diamond cubic silicon (space group Fd-3m), interstitial Tc, charge 0, spin 1/2, about D2d symmetry, nucleus: Tc with 10 Si at 2.43 to 2.74 Å, part of the defect and with the most spin by r2SCAN on HSE06 geometries (remark: sensitive to the k-mesh) => local spin population from Voronoi analysis 0.431 electrons
InGaZnO4 (space group P2/m), Fe on Ga's site, Ga and Zn ordered in rows, charge +1, spin 2, about Cs symmetry, nucleus: In with 6 O at 2.13 to 2.33 Å, 3.66 Å from the atom with the most spin, mean of 2 alike by HSE06 => local spin population from Voronoi analysis 0.003 electrons, site-projected net spin of s character (PAW sphere) 0.001 electrons, PAW-sphere p spin population of the atom 0.002 electrons
4H-silicon carbide, C interstitial neighboring a P dopant on a Si site, 4H polytype, charge 0, spin 1/2, on the hexagonal site of Si, about Cs symmetry, nucleus: P with 4 C at 1.67 to 1.82 Å, part of the defect, 1.67 Å from the atom with the most spin by DD-PBE0 on HSE06 geometries => local spin population from Voronoi analysis 0.038 electrons
beta-silicon nitride (space group P63/m), interstitial O neighboring a C dopant on a N site, charge 0, spin 1/2, on the N site with 3 Si at a mean 1.74 Å, about Cs symmetry, nucleus: Si with 4 N at 1.73 to 1.74 Å, 4.81 Å from the atom with the most spin, mean of 2 alike by r2SCAN on HSE06 geometries => local spin population from Voronoi analysis 0.003 electrons
Si2N2O (disilicon dinitride oxide) (space group Cmc21), N vacancy defect neighboring a B dopant on a Si site, charge -1, spin 1/2, about C1 symmetry, nucleus: Si with 1 O at 1.62 Å and 3 N at 1.73 to 1.74 Å, 2.91 Å from the atom with the most spin by DD-PBE0 on HSE06 geometries (remark: this charge is never the stable one) => local spin population from Voronoi analysis 0.008 electrons
alpha-quartz SiO2 (space group P3221), Cu on Si's site, charge -2, spin 1/2, about C2 symmetry, nucleus: Si with 4 O at 1.59 to 1.62 Å, 5.94 Å from the atom with the most spin, mean of 2 alike by PBEsol on HSE06 geometries => local spin population from Voronoi analysis 0.000 electrons
diamond-cubic germanium (space group Fd-3m), vacancy neighboring a vacancy, at the measured lattice, charge -2, spin 1, about C2h symmetry, nucleus: Ge with 4 Ge at 2.45 to 2.46 Å, 6.19 Å from the atom with the most spin, mean of 4 alike by PBEsol on HSE06 geometries (remark: the ground state is unsure; probably depends on the cell's size) => local spin population from Voronoi analysis 0.010 electrons
monoclinic HfO2 (space group P21/c), interstitial Ti, charge -1, spin 1/2, about C1 symmetry, nucleus: Hf with 7 O at 2.03 to 2.27 Å, 5.09 Å from the atom with the most spin by r2SCAN on HSE06 geometries => local spin population from Voronoi analysis 0.007 electrons
wurtzite gallium nitride (space group P63mc), interstitial Fe, charge +3, spin 5/2, about C3v symmetry, nucleus: Fe with 3 N at 1.94 Å and 6 Ga at 2.43 to 2.54 Å, part of the defect and with the most spin by HSE06 => local spin population from Voronoi analysis 3.830 electrons, site-projected net spin of s character (PAW sphere) 0.016 electrons, PAW-sphere p spin population of the atom 0.044 electrons, d-orbital spin population in the atom's PAW sphere 3.727 electrons
zincblende Si0.5Ge0.5, Si vacancy defect neighboring a Ge vacancy defect, an ordered alloy, charge -2, spin 1, about Cs symmetry, nucleus: Si with 3 Ge at 2.41 to 2.51 Å, 4.33 Å from the atom with the most spin, mean of 2 alike by DD-PBE0 on HSE06 geometries => local spin population from Voronoi analysis 0.040 electrons
zincblende indium phosphide, In vacancy defect, charge -2, spin 1/2, about C3v symmetry, nucleus: In with 4 P at 2.55 to 2.58 Å, 2.56 Å from the atom with the most spin, mean of 3 alike by HSE06 => local spin population from Voronoi analysis 0.005 electrons, site-projected net spin of s character (PAW sphere) -0.004 electrons, PAW-sphere p spin population of the atom -0.004 electrons, d-orbital spin population in the atom's PAW sphere 0.009 electrons
wurtzite zinc oxide, Ag dopant on a Zn site, charge +1, spin 1, about Cs symmetry, nucleus: Ag with 4 O at 2.08 to 2.13 Å, part of the defect and with the most spin by PBEsol on HSE06 geometries => local spin population from Voronoi analysis 0.493 electrons
HfZrO4 (space group Pc), C on O's site next to a vacancy of O, polar orthorhombic phase, Hf and Zr in alternate (001) planes, charge +3, spin 1/2, on the O site with 1 Hf and 2 Zr at a mean 2.11 Å and the O site with 2 Hf and 1 Zr at a mean 2.11 Å, about C1 symmetry, nucleus: Hf with 5 O at 2.05 to 2.11 Å and 1 C at 2.19 Å, 2.19 Å from the atom with the most spin by HSE06 => local spin population from Voronoi analysis 0.044 electrons, site-projected net spin of s character (PAW sphere) 0.003 electrons, PAW-sphere p spin population of the atom 0.008 electrons, d-orbital spin population in the atom's PAW sphere 0.031 electrons